Calculated properties

Crystal; Theory; Remark; Height of the Cl atom above the sheet's outer atomic plane (charge 0) [Å]; Bader charge of the Cl atom (charge 0) [e]; Net spin moment (charge -1) [μB]; Distance from the Cl atom to its nearest neighbour, S (charge -1) [Å]; Height of the Cl atom above the sheet's outer atomic plane (charge -1) [Å]; Bader charge of the Cl atom (charge -1) [e]
single Cl atom adsorbed on a suspended 2H-MoS2 monolayer; HSE; such sites, shapes and spins missed their lab check; 2.41; -0.30; 0.0; 3.03; 2.44; -0.70